{"compound": "solid V(NMe2)4", "system": "molecular crystal, space group P-1, 4 formula units per primitive cell", "method": "rev-vdW-DF2", "remark": "this method missed its lab check on differences between like compounds", "ΔE_ZPE (gas minus crystal) [kJ mol⁻¹]": -3.7}
{"compound": "the sublimation 1/2 Zr2(C6H15NSi)2(NMe2)4(s) → ZrC10H27N3Si(g) (C6H15NSi has SMILES CC(C)(C)[Si](C)(C)[N-2])", "system": "molecular crystal, space group P21/c, 2 formula units per primitive cell", "method": "rev-vdW-DF2", "remark": "this method missed its lab check on differences between like compounds", "ΔE_ZPE (gas minus crystal) [kJ mol⁻¹]": -2.3}
{"compound": "solid Ru(C5H4F)2 (C5H4F has SMILES Fc1cc[cH-]c1)", "system": "molecular crystal, space group P21/c, 4 formula units per primitive cell, hypothetical packing copied from the Fe analogue", "method": "rev-vdW-DF2", "remark": "this method missed its lab check on differences between like compounds", "ΔE_ZPE (gas minus crystal) [kJ mol⁻¹]": -3.8}
{"compound": "sublimation Ga2(C7H13N2)2(Me)4(s) → Ga2(C7H13N2)2(Me)4(g) (C7H13N2 has SMILES CC(C)[N-]C1=NCCC1)", "system": "molecular crystal, space group P21/c, 2 formula units per primitive cell, hypothetical packing copied from the Al analogue", "method": "rev-vdW-DF2", "remark": "this method missed its lab check on differences between like compounds", "ΔE_ZPE (gas minus crystal) [kJ mol⁻¹]": -4.7}
{"compound": "solid Ga(C7H9N)Cl2H (C7H9N has SMILES Cc1cncc(C)c1)", "system": "molecular crystal, space group P21/c, 4 formula units per primitive cell", "method": "rev-vdW-DF2", "remark": "this method missed its lab check on differences between like compounds", "ΔE_ZPE (gas minus crystal) [kJ mol⁻¹]": -3.9}
{"compound": "process 2 ZrF4(cr) → Zr2F8(g)", "system": "framework structure, space group P42/m, 8 formula units per primitive cell", "method": "rev-vdW-DF2", "remark": "this method missed its lab check on differences between like compounds", "ΔE_ZPE (gas minus crystal) [kJ mol⁻¹]": -8.7}
{"compound": "solid-state SbBr3", "system": "molecular crystal, space group Pnma", "method": "rev-vdW-DF2", "remark": "this method missed its lab check on differences between like compounds; the crystal's bond lengths may be wrong, to judge by measurements", "ΔE_ZPE (gas minus crystal) [kJ mol⁻¹]": -1.3}
{"compound": "sublimation 1/2 Zn2(C8H18NO)2(Et)2(s) → ZnC10H23NO(g) (C8H18NO has SMILES CC(CC(C)(C)[O-])N(C)C)", "system": "molecular crystal, space group P-1, 1 formula unit per primitive cell", "method": "rev-vdW-DF2", "remark": "this method missed its lab check on differences between like compounds", "ΔE_ZPE (gas minus crystal) [kJ mol⁻¹]": -3.4}
{"compound": "solid Cd(Me)2", "system": "molecular crystal, space group P21/c, 4 formula units per primitive cell", "method": "rev-vdW-DF2", "remark": "this method missed its lab check on differences between like compounds", "ΔE_ZPE (gas minus crystal) [kJ mol⁻¹]": -2.7}
{"compound": "solid Cu(thd)2", "system": "molecular crystal, space group P21/c, 2 formula units per primitive cell", "method": "rev-vdW-DF2", "remark": "this method missed its lab check on differences between like compounds", "ΔE_ZPE (gas minus crystal) [kJ mol⁻¹]": -2.5}
{"compound": "the sublimation Ga2(NEt2)2(tBu)2Cl2(s) → Ga2(NEt2)2(tBu)2Cl2(g)", "system": "molecular crystal, space group P-1, 1 formula unit per primitive cell", "method": "rev-vdW-DF2", "remark": "this method missed its lab check on differences between like compounds", "ΔE_ZPE (gas minus crystal) [kJ mol⁻¹]": -1.7}
{"compound": "sublimation Ga2(dmae)2(Me)4(s) → Ga2(dmae)2(Me)4(g)", "system": "molecular crystal, space group Pna21, hypothetical packing copied from the In analogue", "method": "rev-vdW-DF2", "remark": "this method missed its lab check on differences between like compounds", "ΔE_ZPE (gas minus crystal) [kJ mol⁻¹]": -3.5}